formula & symmetry & system & method & volume per atom [Å3/atom] \\
\hline
tetragonal Ca$_{2}$AsH & #123 & - & MACE-MPA-0 (machine-learned potential) & 21.9 \\
tetragonal TcNi & #123 & 3 + 3 superlattice & DFT-PBE & 12.7 \\